First-principles data

Q: What does HSE06 give for interstitial C near the interface of SiO2 on the polar faces of 4H-SiC (interface 2 between 4H-SiC (C face, (000-1)) and amorphous SiO2, 4.5 Å into the SiO2, bonded to 1 O + 1 Si at charge +2, to 1 O + 2 Si at charge -2) (remark: one site in one model; one charge is only metastable; includes a wider rearrangement of the stack; not converged with the cell's size; this method missed its lab check; includes rebonding)?
A: The vertical level above valence band of 4H-SiC (charge +2 to +1) is 2.95 eV, the relaxation energy after the vertical transition (charge +2 to +1) is 3.02 eV and the mass-weighted displacement ΔQ between the charge states (+2/+1) is 8.1 amu^½ Å.